Simulation summary

* AuAsF6 in Ia-3: r2SCAN modulus of rigidity 4.7 GPa, E-modulus 13.5 GPa, Poisson ratio (ν) 0.44, density 5.97 g cm⁻³, bulk modulus of elasticity 40.8 GPa, universal elastic anisotropy (A_U) 7.1
* Al3Pt2Sr4 in C2/m: r2SCAN imaginary part of the interband dielectric function at 0.5 eV 64, imaginary part of the interband dielectric function at 0.75 eV 45, imaginary part of the interband dielectric function at 1 eV 33, imaginary part of the interband dielectric function at 1.25 eV 22, imaginary part of the interband dielectric function at 1.5 eV 18, imaginary part of the interband dielectric function at 2 eV 11
* Bi2Ba5O2 in C2/m: r2SCAN+rVV10 single-crystal elastic constant C11 56.5 GPa, single-crystal elastic constant C12 7.8 GPa, single-crystal elastic constant C13 14.9 GPa, single-crystal elastic constant C22 63.1 GPa, single-crystal elastic constant C23 30.6 GPa, single-crystal elastic constant C33 47.3 GPa
* C15H22O2 in P21: r2SCAN+rVV10 number of electrons in occupied 2p states per C atom 2.9, mean energy of the filled carbon 2p states measured from the valence band edge -4.59 eV, number of electrons in occupied 1s states per H atom 0.7, mean energy of the filled hydrogen 1s states measured from the valence band edge -4.80 eV, number of electrons in occupied 2p states per O atom 4.6, mean energy of the filled oxygen 2p states measured from the valence band edge -3.37 eV
* AuPt2Rh in P4/mmm: r2SCAN absorptive part ε_2 of the interband dielectric function averaged from 800 to 2500 nm 63
* AlMnSc2 in P4/mmm: r2SCAN principal EFG component V_zz at the Sc site -0.35 ×10²¹ V/m², EFG asymmetry parameter η at the Sc site 0.00, abs(C_Q) for Sc 1.84 MHz, highest zero-field quadrupole resonance frequency of the Sc nuclei 0.394 MHz, principal EFG component V_zz at the Mn site 1.47 ×10²¹ V/m², EFG asymmetry parameter η at the Mn site 0.00
* Al3CuPd2Hf3 in P-62m: r2SCAN average Bader volume of Hf 14.4 Å³, average Bader volume of Pd 25.5 Å³, average Bader volume of Cu 23.7 Å³, average Bader volume of Al 11.4 Å³
* RbNaMg2As2 in P4mm: HSE06 computed band gap 1.5 eV